First-principles data

Compound, Symmetry, System, Method, Remark, Log10 of the diffusivity in m²/s (100 °C), Log10 of the diffusivity in m²/s (400 °C), Log10 of the diffusivity in m²/s (800 °C), Activation energy of diffusion (Arrhenius slope at 400 °C) [eV], Log10 of the diffusion prefactor D0 in m²/s (400 °C)
NiSi, Pnma, "Bᵢ diffusion, along the [100] axis of maximum diffusivity", PBEsol + harmonic transition-state theory on rescaled r2SCAN geometries and vibrations, "not checked against measurements; a lower path may have been missed; most of the impurity would be trapped at vacancies, so a measured diffusivity would be lower", -20.0, -13.8, -10.9, 1.03, -6.1
TiSi₂, Fddd, "Nᵢ diffusion, a shortest and c longest, fastest direction ∥ [010]", r2SCAN+rVV10 + harmonic transition-state theory on rescaled r2SCAN geometries and vibrations, not checked against measurements, -19.6, -13.6, -10.8, 1.00, -6.1
Al₃Ti, I4/mmm, "Oᵢ diffusion, near-isotropic diffusion, value for the slowest direction", r2SCAN + harmonic transition-state theory, not checked against measurements, -11.7, -9.2, -8.3, 0.32, -6.8
TiAl, P4/mmm, "C migration by the interstitial mechanism, in the slowest direction, along [001]", r2SCAN+rVV10 + harmonic transition-state theory on rescaled r2SCAN geometries and vibrations, "not checked against measurements; run without spin, though r2SCAN would give the crystal moments; reaching this path from the most stable site may cost more", -41.6, -25.3, -17.8, 2.70, -5.1
Ir, Fm-3m, "Iᵢ diffusion, the diffusing iodine pushes a host iridium atom off its site and takes its place along the way", PBEsol + harmonic transition-state theory on rescaled r2SCAN geometries and vibrations, "not checked against measurements; the small cell strains the interstitial, raising its energy; the small cell strains the saddle, raising its energy; most of the impurity would be trapped at vacancies, so a measured diffusivity would be lower", -29.3, -18.8, -14.0, 1.74, -5.8
TaN, P-62m, "Clᵢ diffusion, at rest Cl takes a site of N and pushes that atom out, in the fastest direction, nearly isotropic", RPBE + harmonic transition-state theory on rescaled r2SCAN geometries and vibrations, "not checked against measurements; the small cell strains the interstitial, raising its energy; the small cell strains the saddle, raising its energy; one saddle of the network is mostly a move of host atoms, with an assumed prefactor; a lower path may have been missed; most of the impurity would be trapped at vacancies, so a measured diffusivity would be lower", -56.0, -33.8, -23.6, 3.68, -6.3